KBN2H6 (P21) by r2SCAN+rVV10 -> quadrupole coupling size (B) 0.349 MHz, highest NQR line (B) 0.184 MHz
Y4PdAl (No. 216) by r2SCAN -> quadrupole coupling size (Al) 5.09 MHz, highest NQR line (Al) 1.53 MHz
SrSc5In3 (No. 193) by r2SCAN -> quadrupole coupling size (In) 108 MHz, highest NQR line (In) 17.5 MHz
C14H18ClCuN4S2 (No. 2) by r2SCAN+rVV10 -> quadrupole coupling size (Cl) 11.8 MHz, highest NQR line (Cl) 6.22 MHz
K2TcBr2Cl4 (No. 12) by r2SCAN+rVV10 -> quadrupole coupling size (Tc) 8.62 MHz, highest NQR line (Tc) 1.44 MHz, field gradient Vzz (Br) 30.7 ×10²¹ V/m², field gradient's asymmetry (Br) 0.02, quadrupole coupling size (Br) 229 MHz, highest NQR line (Br) 115 MHz
Bi2ZnO6 (No. 162) by r2SCAN -> quadrupole coupling size (Zn) 2.35 MHz, highest NQR line (Zn) 0.705 MHz, field gradient Vzz (O) -13.4 ×10²¹ V/m², field gradient's asymmetry (O) 0.20, quadrupole coupling size (O) 8.31 MHz, highest NQR line (O) 2.47 MHz
Ca2MgIr2 (No. 71) by r2SCAN -> quadrupole coupling size (Mg) 15.8 MHz, highest NQR line (Mg) 4.28 MHz
Sc4Co3Ni (P4/mmm) by r2SCAN -> quadrupole coupling size (Ni) 3.46 MHz, highest NQR line (Ni) 1.73 MHz
LaScMg4 (Cm) by r2SCAN -> quadrupole coupling size (Sc) 7.70 MHz, highest NQR line (Sc) 1.59 MHz
LaFe2In (No. 51) by r2SCAN -> quadrupole coupling size (In) 73.7 MHz, highest NQR line (In) 11.5 MHz
Cs2ZrI2Br4 (No. 139) by r2SCAN+rVV10 -> quadrupole coupling size (Zr) 15.9 MHz, highest NQR line (Zr) 4.76 MHz, field gradient Vzz (I) 20.0 ×10²¹ V/m², field gradient's asymmetry (I) 0.00, quadrupole coupling size (I) 333 MHz, highest NQR line (I) 99.9 MHz
Ca3Pd6Ga2 (No. 229) by r2SCAN -> quadrupole coupling size (Pd) 158 MHz, highest NQR line (Pd) 45.9 MHz, field gradient Vzz (Ga) 10.7 ×10²¹ V/m², field gradient's asymmetry (Ga) 0.00, quadrupole coupling size (Ga) 44.1 MHz, highest NQR line (Ga) 22.0 MHz
Sr2Au6In (No. 164) by r2SCAN -> quadrupole coupling size (In) 23.4 MHz, highest NQR line (In) 3.90 MHz
LaAcCuSe4 (No. 11) by r2SCAN+rVV10 -> quadrupole coupling size (Cu) 20.6 MHz, highest NQR line (Cu) 11.3 MHz, field gradient Vzz (Ac) 7.64 ×10²¹ V/m², field gradient's asymmetry (Ac) 0.42
CeCoAl (No. 12) by r2SCAN -> quadrupole coupling size (Al) 7.13 MHz, highest NQR line (Al) 1.94 MHz
PaRuIn (No. 12) by r2SCAN -> quadrupole coupling size (In) 170 MHz, highest NQR line (In) 26.2 MHz
InTiS2 (No. 166) by r2SCAN -> quadrupole coupling size (Ti) 12.8 MHz, highest NQR line (Ti) 2.75 MHz, field gradient Vzz (S) 2.30 ×10²¹ V/m², field gradient's asymmetry (S) 0.00, quadrupole coupling size (S) 3.86 MHz, highest NQR line (S) 1.93 MHz
Ti4Nb3Bi (No. 123) by r2SCAN -> quadrupole coupling size (Bi) 3.61 MHz, highest NQR line (Bi) 0.601 MHz
Na3Zn4F12 (Im-3) by r2SCAN -> quadrupole coupling size (Zn) 2.23 MHz, highest NQR line (Zn) 0.668 MHz, field gradient Vzz (F) 12.0 ×10²¹ V/m², field gradient's asymmetry (F) 0.15
BaBi2S4 (No. 63) by r2SCAN+rVV10 -> quadrupole coupling size (Bi) 134 MHz, highest NQR line (Bi) 22.3 MHz
BaAg2VSe3S (No. 1) by r2SCAN+rVV10 -> quadrupole coupling size (V) 4.23 MHz, highest NQR line (V) 0.902 MHz, field gradient Vzz (S) 5.41 ×10²¹ V/m², field gradient's asymmetry (S) 0.09, quadrupole coupling size (S) 9.08 MHz, highest NQR line (S) 4.55 MHz
LaBi2O4Br (P4/mmm) by r2SCAN -> quadrupole coupling size (Bi) 181 MHz, highest NQR line (Bi) 30.2 MHz, field gradient Vzz (O) 7.87 ×10²¹ V/m², field gradient's asymmetry (O) 0.84, quadrupole coupling size (O) 4.87 MHz, highest NQR line (O) 1.32 MHz
Sc2Ni2Zn3 (No. 12) by r2SCAN -> quadrupole coupling size (Ni) 18.9 MHz, highest NQR line (Ni) 9.56 MHz
ordered Sr0.5Ca0.5Si (No. 38) by r2SCAN -> quadrupole coupling size (Ca) 1.01 MHz, highest NQR line (Ca) 0.206 MHz
RbKPuCl6 (No. 9) by r2SCAN+U -> quadrupole coupling size (K) 0.954 MHz, highest NQR line (K) 0.533 MHz
RuVCl6 (No. 157) by r2SCAN+U+rVV10 -> quadrupole coupling size (V) 5.39 MHz, highest NQR line (V) 1.15 MHz
Ba2HgO2At2 (No. 12) by r2SCAN+rVV10 -> quadrupole coupling size (O) 7.93 MHz, highest NQR line (O) 2.38 MHz, field gradient Vzz (At) 12.7 ×10²¹ V/m², field gradient's asymmetry (At) 0.53
ScZrZn2 (No. 63) by r2SCAN -> quadrupole coupling size (Zr) 9.26 MHz, highest NQR line (Zr) 2.78 MHz, field gradient Vzz (Zn) -1.17 ×10²¹ V/m², field gradient's asymmetry (Zn) 0.64, quadrupole coupling size (Zn) 3.44 MHz, highest NQR line (Zn) 0.966 MHz
BaAuZn (C2/m) by r2SCAN -> quadrupole coupling size (Zn) 11.4 MHz, highest NQR line (Zn) 3.42 MHz
La2CoIr4As3 (No. 115) by r2SCAN -> quadrupole coupling size (Co) 48.1 MHz, highest NQR line (Co) 10.3 MHz
LiGeNbO5 (Pnma) by r2SCAN -> quadrupole coupling size (Ge) 12.5 MHz, highest NQR line (Ge) 2.08 MHz, field gradient Vzz (Nb) 4.41 ×10²¹ V/m², field gradient's asymmetry (Nb) 0.31, quadrupole coupling size (Nb) 34.1 MHz, highest NQR line (Nb) 5.64 MHz
Rb2InNpCl6 (P21/c) by r2SCAN+U -> quadrupole coupling size (In) 23.0 MHz, highest NQR line (In) 3.77 MHz